Computed values

[r²SCAN molecular dynamics] rearranged form of amorphous HfO2 with F, then modified (added HF: 1.7 per nm²), recoil ejection of H2O from the surface, surface-normal impulse toward the vacuum on all of H2O, linked to the slab by 1 O–Hf bond, its O located 0.58 Å below the uppermost atom, 1.19 nm² cell at 0 K (remark: not checked against measurements; a learned potential made the glass): estimated outward kinetic energy Ek retained by H2O after ejection by a recoil of 2.806 eV = 1.13 eV